Calculated properties

## Pd3S2 (R32)
PBEsol+DMFT results
largest long-lived d-shell local moment in the paramagnetic state: 0.022 Bohr magnetons
largest instantaneous d-shell magnetic moment: 0.861 Bohr magnetons
effective mass enhancement: 1.096